Simulation summary

Task: estimate the r²SCAN result for a Ga atom (with a share of the trapped electrons; neighbours O at 1.93, 1.95, 2.05 and 2.12 Å; nearest metal Zn at 2.66 Å; 1.61 Å from the defect) at an O vacancy (charge 0; the missing O was bonded to 1 Ga and 2 Zn; nearest metals Ga at 1.6 Å, Zn at 1.7 Å, Zn at 1.7 Å, Zn at 3.0 Å and Zn at 3.2 Å) in amorphous 5:1:3 indium-gallium-zinc oxide (remark: such values missed their lab check; a learned potential made the glass).
Answer: C_Q(⁷¹Ga) -12.3 MHz and quadrupolar asymmetry 0.29

Task: estimate the r²SCAN result for a Ga atom (bonded to 4 O; 3.27 Å from the defect) at an O vacancy holding one H (charge -1; as H on metal; the missing O was bonded to 1 Ga and 2 Zn; nearest metals Zn at 1.3 Å, Zn at 1.6 Å, Ga at 1.7 Å, In at 3.1 Å and Zn at 3.5 Å) in low-density amorphous InGaZnO4 (5.24 g/cm³) (remark: such values missed their lab check; a learned potential made the glass; metals trap two of the electrons, and in HSE06 such forms are almost never as stable as charge +1).
Answer: C_Q(⁷¹Ga) 16.6 MHz and quadrupolar asymmetry 0.69

Q: What does r²SCAN give for a Ga atom (bonded to 5 O; 3.61 Å from the defect) at interstitial H (charge -1; as H on metal; nearest metals Ga at 1.6 Å, Ga at 2.0 Å, Ga at 2.8 Å, In at 3.2 Å and In at 3.2 Å) in amorphous InGaO_x (In/Ga = 1/1) (remark: such values missed their lab check; a learned potential made the glass; usually not the lowest form at this charge)?
A: The C_Q(⁷¹Ga) is 15.8 MHz and the quadrupolar asymmetry is 0.08.

Task: estimate the LAK on r2SCAN geometries result for a Ga atom (bonded to 5 O; 3.74 Å from the defect) at interstitial H (charge -1; as H on metal; nearest metals In at 1.9 Å, In at 1.9 Å, Ga at 2.7 Å, Zn at 3.0 Å and Zn at 3.0 Å) in amorphous 3:1:1 indium-gallium-zinc oxide (remark: such values missed their lab check; a learned potential made the glass; usually not the lowest form at this charge; includes a lasting rearrangement of the glass).
Answer: C_Q(⁷¹Ga) 15.5 MHz

Task: estimate the LAK on r2SCAN geometries result for a Ga atom (bonded to 4 O at 1.83 to 1.89 Å) (the lower in coupling of 2 such) in amorphous 1:1:2 indium-gallium-zinc oxide (defect-free, quenched sample 4) (remark: such values missed their lab check; a learned potential made the glass).
Answer: C_Q(⁷¹Ga) -13.3 MHz

Task: estimate the r²SCAN result for a Ga atom (bonded to 5 O at 1.88 to 2.04 Å) in amorphous-phase Ga2O3 (defect-free, quenched sample 1) (remark: such values missed their lab check; a learned potential made the glass; the sign means little, as η is near 1).
Answer: C_Q(⁷¹Ga) -4.8 MHz and quadrupolar asymmetry 0.98

Q: What does HSE06 on r2SCAN geometries give for a Ga atom (bonded to 4 O at 1.82 to 1.88 Å) in amorphous 3:2:1 indium-gallium-zinc oxide (defect-free, quenched sample 1) (remark: such values missed their lab check; a learned potential made the glass)?
A: The C_Q(⁷¹Ga) is -19.8 MHz.

Task: estimate the HSE06 on r2SCAN geometries result for a Ga atom (with a share of the trapped electrons; neighbours O at 1.80, 1.81 and 1.83 Å; nearest metal Zn at 3.08 Å; 2.48 Å from the defect) at an O vacancy (charge 0; the missing O was bonded to 1 Ga and 3 Zn; nearest metals Zn at 1.4 Å, Zn at 1.6 Å, Zn at 2.0 Å, Ga at 2.5 Å and Zn at 2.9 Å) in amorphous 1:3:6 indium-gallium-zinc oxide (remark: such values missed their lab check; a learned potential made the glass).
Answer: C_Q(⁷¹Ga) 58.2 MHz and quadrupolar asymmetry 0.27

Task: estimate the r2SCAN with semicore states result for a Ga atom (bonded to 4 O at 1.81 to 1.91 Å) in amorphous 4:2:3 indium-gallium-zinc oxide (defect-free, quenched sample 4) (remark: such values missed their lab check; a learned potential made the glass).
Answer: C_Q(⁷¹Ga) 19.8 MHz

Task: estimate the r²SCAN result for a Ga atom (bonded to 4 O; 3.62 Å from the defect) at an O vacancy holding one H (charge -1; as H on metal; the missing O was bonded to 1 In and 2 Ga; nearest metals Ga at 1.9 Å, In at 2.0 Å, Ga at 2.4 Å, Ga at 3.4 Å and Ga at 3.6 Å) in amorphous InGaO_x (In/Ga = 1/5) (remark: such values missed their lab check; a learned potential made the glass; metals trap two of the electrons, and in HSE06 such forms are almost never as stable as charge +1; the sign means little, as η is near 1).
Answer: C_Q(⁷¹Ga) 18.8 MHz and quadrupolar asymmetry 0.99

Q: What does LAK on r2SCAN geometries give for a Ga atom (bonded to 4 O; 3.77 Å from the defect) (the lower in coupling of 2 such) at an O vacancy holding one H (charge -1; as H on metal; the missing O was bonded to 1 In and 2 Ga; nearest metals Ga at 1.4 Å, In at 1.9 Å, Ga at 2.1 Å, In at 3.4 Å and Ga at 3.5 Å) in amorphous 1:4:1 indium-gallium-zinc oxide (remark: such values missed their lab check; a learned potential made the glass; metals trap two of the electrons, and in HSE06 such forms are almost never as stable as charge +1)?
A: The C_Q(⁷¹Ga) is 25.4 MHz.

Q: What does LAK on r2SCAN geometries give for a Ga atom (bonded to 6 O; 3.82 Å from the defect) at an O vacancy holding one H (charge +1; as H on metal; the missing O was bonded to 2 In and 1 Ga; nearest metals Ga at 1.9 Å, In at 2.2 Å, In at 2.4 Å, Ga at 3.0 Å and Ga at 3.4 Å) in amorphous InGaO_x (In/Ga = 1/2) (remark: such values missed their lab check; a learned potential made the glass)?
A: The C_Q(⁷¹Ga) is -21.9 MHz.

Q: What does HSE06 on r2SCAN geometries give for a Ga atom (bonded to 5 O; 3.15 Å from the defect) at interstitial H (charge -1; as H on metal; nearest metals In at 1.8 Å, Ga at 1.8 Å, Zn at 2.8 Å, Ga at 3.0 Å and In at 3.1 Å) in amorphous 2:3:1 indium-gallium-zinc oxide (remark: such values missed their lab check; a learned potential made the glass; usually not the lowest form at this charge; the sign means little, as η is near 1)?
A: The C_Q(⁷¹Ga) is -14.8 MHz.

Task: estimate the r²SCAN result for a Ga atom (with a share of the trapped electrons; neighbours O at 1.85, 1.87 and 1.96 Å; nearest metal In at 2.74 Å; 3.33 Å from the defect) at interstitial H (charge -1; as a hydroxyl; nearest metals In at 2.5 Å, In at 2.7 Å, Zn at 2.7 Å, In at 2.8 Å and Ga at 3.0 Å) in amorphous 2:1:1 indium-gallium-zinc oxide (remark: such values missed their lab check; a learned potential made the glass; metals trap two of the electrons, and in HSE06 such forms are almost never as stable as charge +1; includes a lasting rearrangement of the glass; the sign means little, as η is near 1).
Answer: C_Q(⁷¹Ga) -15.7 MHz and quadrupolar asymmetry 0.96

Task: estimate the HSE06 on r2SCAN geometries result for a Ga atom (neighbours O at 1.91, 1.92, 2.11 and 2.17 Å; H at 1.54 Å; nearest metal Ga at 2.83 Å; 1.54 Å from the defect) at an O vacancy holding one H (charge -1; as H on metal; the missing O was bonded to 3 Ga; nearest metals Ga at 1.4 Å, Ga at 1.6 Å, Ga at 2.2 Å, Ga at 3.4 Å and Zn at 3.4 Å) in amorphous GaZnO_x (Ga/Zn = 2/1) (remark: such values missed their lab check; a learned potential made the glass; metals trap two of the electrons, and in HSE06 such forms are almost never as stable as charge +1; the sign means little, as η is near 1).
Answer: C_Q(⁷¹Ga) -40.4 MHz and quadrupolar asymmetry 1

Task: estimate the HSE06 on r2SCAN geometries result for a Ga atom (bonded to 4 O; 3.51 Å from the defect) at interstitial H (charge +1; as a hydroxyl; nearest metals Ga at 2.3 Å, Zn at 2.4 Å, Ga at 3.3 Å, Zn at 3.3 Å and Zn at 3.4 Å) in amorphous 1:3:2 indium-gallium-zinc oxide (remark: such values missed their lab check; a learned potential made the glass).
Answer: C_Q(⁷¹Ga) 17.2 MHz

Q: What does HSE06 on r2SCAN geometries give for a Ga atom (bonded to 4 O at 1.85 to 1.97 Å) in amorphous GaZnO_x (Ga/Zn = 5/1) (defect-free, quenched sample 1) (remark: such values missed their lab check; a learned potential made the glass; the sign means little, as η is near 1)?
A: The C_Q(⁷¹Ga) is -17.3 MHz.